First-principles data

monoclinic CsRbGeBr₃I₃ in C2, constrained to the CsRbSnBr₃I₃ lattice
functional: rSCAN
remark: doubtful
hole mass (harmonic mean over directions): 0.907 m_e

monoclinic Cu₂InAlO₄ in C2/m, -1% (010) biaxial strain
functional: PBE+U+D3
remark: doubtful
hole mass (harmonic mean over directions): 2.432 m_e

Pb6SeS2Te3 in P31m
functional: PBE
hole mass (harmonic mean over directions): 0.634 m_e

monoclinic ordered GaP₀.₇₅As₀.₂₅ in Cm
functional: revPBE+D3(BJ)
hole mass (harmonic mean over directions): 0.177 m_e

K4HgP2 in R-3m
functional: rev-vdW-DF2
remark: doubtful
hole mass (harmonic mean over directions): 2.220 m_e

M'-LuTaO4 in P2/c, -1% uniaxial strain along [010]
functional: PBE
hole mass (harmonic mean over directions): 1.873 m_e

rhombohedral InAlO₃ in R3c, +2% biaxial strain parallel to (0001), zero out-of-plane strain
functional: PBEsol
remark: doubtful
hole mass (harmonic mean over directions): 3.685 m_e

rhombohedral HTaO₃ in R3c
functional: PBE
hole mass (harmonic mean over directions): 0.841 m_e
highest zone-centre vibration of the computed cell: 1266 cm⁻¹

PbSnS2 in R3m
functional: AM05
hole mass (harmonic mean over directions): 0.371 m_e

rhombohedral PbZnSe₂ in R3m
functional: rev-vdW-DF2
hole mass (harmonic mean over directions): 0.465 m_e

tetragonal ordered Sc₀.₅In₀.₅N in P4̄m2
functional: SCAN
hole mass (harmonic mean over directions): 1.112 m_e

orthorhombic Li₃PS₂Se₂ in Fmm2, -3% strain applied along the [001] axis
functional: PBEsol
hole mass (harmonic mean over directions): 1.243 m_e

monoclinic Na₃BN₂ in P2₁/c
functional: PBEsol
hole mass (harmonic mean over directions): 3.226 m_e

KLaSn2O6 in P4/mmm
functional: PBEsol
remark: doubtful
hole mass (harmonic mean over directions): 2.034 m_e

SiP, sheet, +1% biaxial strain in its plane
functional: r²SCAN
hole mass (harmonic mean over directions): 1.459 m_e

cubic Li₆AsPO₈ in P23
functional: LDA
hole mass (harmonic mean over directions): 1.880 m_e